Within r2SCAN meta-GGA, O segregant at the N-terminated Ir(111)/TiN(111) coincidence interface (one impurity atom per 1.02 nm², near-coincidence match of 16:13 surface cells, in-plane rotation 13.9°, misfit accommodated by straining TiN 0.8% and 0.8%) (remark: not checked against measurements; an idealized interface, with no sites tried inside the TiN) is found to have a solute segregation energy to the lowest-energy site from a substitutional site in bulk Ir (negative if bound) of -2.56 eV.
Mn substituting for Mo at the coincidence interface of tetragonal MoSi2(110) with Ti-terminated TiN(111) (one solute atom per 0.71 nm², matched at 4:9 surface cells, rotated by 0.1°, TiN strained by 0.9% and 0.6%) was studied in r2SCAN meta-GGA (remark: this method missed its lab check; an idealized interface, with no sites tried inside the TiN; the conductor would break within itself first), where its ΔW_sep per solute atom (Rice-Wang), solute on the TiN fracture surface, negative for embrittlement equals 1.51 eV and its solute-induced change in the work of separation per unit area, with the solute left on the TiN fracture surface equals 0.34 J m⁻².
Within HSE06 hybrid DFT, a defect pair of zirconium on the hafnium site and nitrogen on the oxygen site in m-HfO2 (+2 charge state, spin-1/2, at the O site with 3 Hf neighbors at an average distance of 2.08 Å, near-C1 symmetry) is found to have a total spin population on the Hf atoms of 0.01 electrons, a total spin population on the N atoms of 0.78 electrons, a total spin population on the O atoms of 0.21 electrons and a total spin population on the Zr atoms of -0.01 electrons.
tetragonal (P42/nmc) Hf0.5Zr0.5O2 with Sc on 6.25% of the cation sites and P on 6.25% of the cation sites (stress-free, one quasi-random Hf14Zr14Sc2P2O64 cell) was studied in r²SCAN+rVV10 (remark: the tetragonal cell is distorted, and is tetragonal only on average), where its Q_Bader(Sc), mean equals 2.14 e, its Q_Bader(Hf), mean equals 2.73 e, its Q_Bader(Zr), mean equals 2.70 e, its Q_Bader(P), mean equals 3.87 e and its Q_Bader(O), mean equals -1.38 e.